{"compound": "cubic Ti₄PdPt₃Ge₄", "space_group": "P-43m, cubic", "method": "r2SCAN", "remark": "doubtful", "static relative permittivity": 23.0}
{"compound": "tetragonal BaCaIn₂Al₂Te₈", "space_group": "P422, tetragonal", "system": "(001) plane strained biaxially by -3%, remaining dimensions unchanged", "method": "PBEsol", "remark": "doubtful", "static relative permittivity": 14.0}